DFT results

Q: What does r²SCAN give for CeMgNi4 (F-43m, no. 216)?
A: The mean Bader basin volume V_Bader of Ce is 18.7 Å^3, the mean Bader basin volume V_Bader of Mg is 5.9 Å^3 and the mean Bader basin volume V_Bader of Ni is 14.9 Å^3.

Task: estimate the r2SCAN+U result for CoO10Pa4 (I4/m, no. 87).
Answer: formation enthalpy -3.60 eV atom⁻¹

Task: estimate the r2SCAN+rVV10 shifted to the HSE06 gap result for PoS (P1, no. 1).
Answer: index of refraction at 589 nm along a principal axis tilted 43° from b 4.70, refractive index at 589 nm for light polarized at 18° to a 5.77 and index of refraction at 589 nm almost perpendicular to the ab-plane 6.37

Q: What does r²SCAN give for Y4AlGe8 (Pmm2)?
A: The ρλ along the worst axis is 101 ×10⁻¹⁶ Ω m².